Computed values

Formula; Symmetry; Case; Theory; Remark; Result
TiNbN; P4/nmm; -; HSE; -; "electronic DOS in a window of about ±0.2 eV centered on the Fermi energy 0.319 states/eV per atom; Hill shear modulus 102.2 GPa; Hill-averaged Young's modulus 268.6 GPa; C11 412.9 GPa; C12 175.9 GPa; C13 148.1 GPa"
VRuCoPt; P-1; -; optPBE-vdW; -; electronic DOS in a window of about ±0.4 eV centered on the Fermi energy 0.935 states/eV per atom
SrMgAg; I4/mmm; -; GGA-PBEsol; -; intrinsic resistivity at 300 K 14.2 uOhm cm
Y3Ag2Ga; P4/mmm; -; HSE12s; -; cell volume per atom 23.9 Å^3/atom
AsF4; P1; at a pressure of 3 GPa; GW (G0W0@r²SCAN); -; theoretical Eg^dir 8.582 eV
inverse Heusler Fe2NiSi; -; -; r²SCAN-L; -; "electronic DOS in a window of about ±0.2 eV centered on the Fermi energy 0.598 states/eV per atom; Fermi velocity averaged over the Fermi surface 3.937 10⁵ m/s; spin polarization near the Fermi level -32.01 %; maximum site-projected spin moment 2.694 Bohr magnetons"
SnPtS4; Imma; -; PET-MAD-S 1.6 (machine-learned potential); without LO-TO splitting; highest phonon wavenumber at q = 0 (without LO–TO splitting) 333 cm⁻¹
HfPdGe; P-6m2; -; r²SCAN; -; "resistivity–mean free path product in the basal plane 24.09 10⁻¹⁶ Ω m²; ρλ figure of merit for c-axis transport 9.228 10⁻¹⁶ Ω m²"
CsAgH4N2; Pm; -; rMS-RPBEl; -; theoretical Eg^dir 2.128 eV
Fe2CoIr6; P-31m; (0001)-plane biaxial strain: +3%; GGA-PBEsol; -; cell volume per atom 13.7 Å^3/atom
Ca3MgRh4N4; I-42m; -; r²SCAN; -; "calculated density 5.557 g/cm^3; mean distance to the closest neighbouring atom 2.065 Å; a 5.287 Å; cell length c 13.09 Å; mean separation ⟨d⟩ between calcium and its 4 closest neighbors 2.534 Å; mean separation ⟨d⟩ between magnesium and its 4 closest neighbors 2.343 Å"
LiCaAs; P-6m2; -; RPA@r²SCAN; -; formation energy from the elements -1.02 eV atom⁻¹
Pb2Nb2O7; C2/m; at the lattice parameters of Sn2Nb2O7; optPBE-vdW; -; theoretical Eg^dir 2.959 eV
KMg2InSe2S2; Fmm2; -; GGA-PBEsol; -; Debye temperature from elastic constants 195.8 K
FrCs3Br4; Cmmm; (010)-plane biaxial strain: -2.25%; GGA-PBEsol; -; "lowest q = 0 optical phonon frequency ν_opt (minus sign if imaginary) 22.14 cm⁻¹; mean high-frequency relative permittivity 2.746; directionally averaged long-wavelength refractive index 1.657"
Cd4SSeTe2; R3m; -; HSE; -; lowest q = 0 optical phonon frequency ν_opt (minus sign if imaginary) 25.85 cm⁻¹